DFT results

| formula | system | theory | remark | result |
|---|---|---|---|---|
| Si(001)-(2×1):H surface, apart from the reacting sites | reaction SiHCl3(g) → SiHCl2* + Cl* (dissociative adsorption) at neighbouring atoms of two dimers in one row (bare Si and bare Si), A = 2.36 nm² per surface cell | transition-state theory on HSE06-D3(BJ)//r2SCAN+rVV10 | r2SCAN+rVV10 missed its lab check on barriers | common logarithm of the barrier-crossing frequency per free site, in s⁻¹, from the gas at 1 Torr and 400 °C 2.6; common logarithm of the barrier-crossing frequency per free site, in s⁻¹, from the gas at 1 Torr and 600 °C 2.4; common logarithm of the barrier-crossing frequency per free site, in s⁻¹, from the gas at 1 Torr and 800 °C 2.4; common logarithm of the barrier-crossing frequency per free site, in s⁻¹, from the gas at 1 Torr and 1000 °C 2.3; log10 of the rate coefficient in s⁻¹ for crossing the barrier out of the adsorbed state at 400 °C 9.5; log10 of the rate coefficient in s⁻¹ for crossing the barrier out of the adsorbed state at 600 °C 10.1 |
| hydroxylated α-cristobalite SiO₂(101) with 4.9 single silanols per nm² | reaction O-SiMe3* + NH3 → O-H* + SiMe3(NH2) (inhibitor's displacement; following O-H* + SiMe3(NMe2) → O-SiMe3* + HNMe2; the grafted Si is bonded to one O of the surface), A = 1.63 nm² per surface cell | transition-state theory on r2SCAN+rVV10 | not checked against measurements; a higher saddle may lie on the way | common logarithm of the barrier-crossing frequency per free site, in s⁻¹, from the gas at 1 Torr and 100 °C -13.5; common logarithm of the barrier-crossing frequency per free site, in s⁻¹, from the gas at 1 Torr and 200 °C -10.4; common logarithm of the barrier-crossing frequency per free site, in s⁻¹, from the gas at 1 Torr and 300 °C -8.3; common logarithm of the barrier-crossing frequency per free site, in s⁻¹, from the gas at 1 Torr and 400 °C -6.8; log10 of the rate coefficient in s⁻¹ for crossing the barrier out of the adsorbed state at 100 °C -11.7; log10 of the rate coefficient in s⁻¹ for crossing the barrier out of the adsorbed state at 200 °C -6.8 |
| bare GaAs(001)-c(4×4)α | reaction Zn(CH3)2(g) → ZnCH3* + CH3* (dissociative adsorption; ZnCH3 goes to the Ga atom and CH3 to the As atom) at the two atoms of one dimer (bare Ga and bare As), middle dimer of the dimer group, 1.28 nm² slab cell | transition-state theory on RPBE//r2SCAN+rVV10 | r2SCAN+rVV10 missed its lab check on barriers; a barrierless path may exist; a lower path may exist | common logarithm of the barrier-crossing frequency per free site, in s⁻¹, from the gas at 1 Torr and 400 °C -7.6; common logarithm of the barrier-crossing frequency per free site, in s⁻¹, from the gas at 1 Torr and 550 °C -5.8; common logarithm of the barrier-crossing frequency per free site, in s⁻¹, from the gas at 1 Torr and 700 °C -4.5 |
| (100) surface of Si₀.₅Ge₀.₅ whose dimers each carry OH on silicon and H on germanium, on alternate sides of the row | etch step (*Ge)(*GeH)(*Si)Si(OH) + HBr(g) → (*Ge)(*GeH)SiBr(OH) + *SiH (HBr breaking the Si-Si back bond), Si site, nearest neighbors before the step: O 1.66 Å, Si 2.36 Å, Ge 2.40 Å, Ge 2.47 Å, bond broken: 2.36 Å, cell area: 1.22 nm² | transition-state theory on RPBE//r2SCAN+rVV10 | r2SCAN+rVV10 missed its lab check on barriers; a lower path may exist; one random arrangement of the alloy; other bonds change too | log10 of the elementary-step rate per free surface site in s⁻¹ from the gas at p = 1 Torr and T = 25 °C -18.6; log10 of the elementary-step rate per free surface site in s⁻¹ from the gas at p = 1 Torr and T = 250 °C -9.6; log10 of the elementary-step rate per free surface site in s⁻¹ from the gas at p = 1 Torr and T = 600 °C -4.7 |
| monolayer MoS2, with one top S in 16 missing | etch step HBr(g) → Br (on 1 Mo) + H (on 2 Mo) (HBr splitting its H-Br bond, starting over Mo and S), surface area of 1.40 nm² per cell | transition-state theory on HSE06-D3(BJ)//r2SCAN+rVV10 | not checked against measurements | log10 of the gas-surface reaction rate per open site in s⁻¹ at 1 Torr and 25 °C, gas phase as the initial state 0.3; log10 of the gas-surface reaction rate per open site in s⁻¹ at 1 Torr and 250 °C, gas phase as the initial state 1.6; log10 of the gas-surface reaction rate per open site in s⁻¹ at 1 Torr and 600 °C, gas phase as the initial state 2.4; log10 of the unimolecular rate constant in s⁻¹ at 25 °C, adsorbed state to transition state 3.4; log10 of the unimolecular rate constant in s⁻¹ at 250 °C, adsorbed state to transition state 7.3; log10 of the unimolecular rate constant in s⁻¹ at 600 °C, adsorbed state to transition state 9.4 |
| β-Si3N4(0001) with 6.0 Cl and 6.0 NH per nm² | etch step (*N)2(*NH)SiCl + HF(g) → (*N)2(*NH)SiF + HCl(g) (HF replacing Cl), 1.50 nm² cell | transition-state theory on RPBE//r2SCAN+rVV10 | r2SCAN+rVV10 missed its lab check on barriers | log10 of the elementary-step rate per free surface site in s⁻¹ from the gas at p = 1 Torr and T = 25 °C -28.2; log10 of the elementary-step rate per free surface site in s⁻¹ from the gas at p = 1 Torr and T = 250 °C -15.0; log10 of the elementary-step rate per free surface site in s⁻¹ from the gas at p = 1 Torr and T = 600 °C -7.9 |
| otherwise Cl-covered Ge(001)-2×1 | reaction SiH3CH3(g) → SiH2CH3* + H* (dissociative adsorption) at the two atoms of one dimer (bare Ge and bare Ge), 2.56 nm² cell | transition-state theory on rev-vdW-DF2//r2SCAN+rVV10 | r2SCAN+rVV10 missed its lab check on barriers | common logarithm of the barrier-crossing frequency per free site, in s⁻¹, from the gas at 1 Torr and 300 °C 0.9; common logarithm of the barrier-crossing frequency per free site, in s⁻¹, from the gas at 1 Torr and 400 °C 1.0; common logarithm of the barrier-crossing frequency per free site, in s⁻¹, from the gas at 1 Torr and 500 °C 1.2; log10 of the rate coefficient in s⁻¹ for crossing the barrier out of the adsorbed state at 300 °C 5.3; log10 of the rate coefficient in s⁻¹ for crossing the barrier out of the adsorbed state at 400 °C 6.4; log10 of the rate coefficient in s⁻¹ for crossing the barrier out of the adsorbed state at 500 °C 7.2 |
| adsorbate-free Si(001)-2×1 with one P atom on the nearest crystallographically similar top site not bonded to the site | reaction AsH3(g) → AsH2* + H* (dissociative adsorption) at the two atoms of one dimer (bare Si and bare Si), A = 2.36 nm² per surface cell | transition-state theory on rev-vdW-DF2//r2SCAN+rVV10 | r2SCAN+rVV10 missed its lab check on barriers | common logarithm of the barrier-crossing frequency per free site, in s⁻¹, from the gas at 1 Torr and 400 °C 4.0; common logarithm of the barrier-crossing frequency per free site, in s⁻¹, from the gas at 1 Torr and 600 °C 3.7; common logarithm of the barrier-crossing frequency per free site, in s⁻¹, from the gas at 1 Torr and 800 °C 3.5; common logarithm of the barrier-crossing frequency per free site, in s⁻¹, from the gas at 1 Torr and 1000 °C 3.4 |
| (100)-oriented LiF surface | ligand transfer F* + AlCl(CH3)2 → CH3* + AlFCl(CH3), which hands CH3 to a top Li atom (originally bonded to 5 F), surface area of 1.18 nm² per cell | transition-state theory on r2SCAN+rVV10 | this method missed its lab check on barriers; a higher saddle may lie on the way; a lower path may exist; the products lie above the transition state | log10 of the gas-surface reaction rate per open site in s⁻¹ at 1 Torr and 350 °C, gas phase as the initial state -6.9; log10 of the unimolecular rate constant in s⁻¹ at 150 °C, adsorbed state to transition state -13.3; log10 of the unimolecular rate constant in s⁻¹ at 250 °C, adsorbed state to transition state -8.5; log10 of the unimolecular rate constant in s⁻¹ at 350 °C, adsorbed state to transition state -5.3 |
| a-InGaZnO₄ surface, OH coverage 6.9 nm⁻² | reaction O-W(NtBu)2(NMe2)* + H2O → O-W(NtBu)2(OH)* + HNMe2 (co-reactant's ligand exchange; following O-H* + W(NtBu)2(NMe2)2 → O-W(NtBu)2(NMe2)* + HNMe2; the grafted W is bonded to one O and one OH of the surface), A = 1.16 nm² per surface cell | transition-state theory on RPBE//r2SCAN+rVV10 | r2SCAN+rVV10 missed its lab check on barriers; a higher saddle may lie on the way; one patch of a glass that a learned potential made | common logarithm of the barrier-crossing frequency per free site, in s⁻¹, from the gas at 1 Torr and 200 °C -10.1; common logarithm of the barrier-crossing frequency per free site, in s⁻¹, from the gas at 1 Torr and 300 °C -8.1; common logarithm of the barrier-crossing frequency per free site, in s⁻¹, from the gas at 1 Torr and 400 °C -6.7; log10 of the rate coefficient in s⁻¹ for crossing the barrier out of the adsorbed state at 100 °C -5.2; log10 of the rate coefficient in s⁻¹ for crossing the barrier out of the adsorbed state at 200 °C -1.5; log10 of the rate coefficient in s⁻¹ for crossing the barrier out of the adsorbed state at 300 °C 0.9 |